DFT results

* α-cristobalite SiO₂(101) slab with single (Q3) silanols at a coverage of 4.9 nm⁻², C atom (bonded to H, 2 C and Al; one of 3 alike) of intact adsorbed Al(iPr)3, surface coverage 0.61 nm⁻²: HSE06 ΔSCF on r2SCAN+rVV10 geometries (remark: not checked against measurements) core-level C 1s binding-energy shift (relative to C bonded to H, 2 C and Al in gaseous Al(iPr)3) -0.86 eV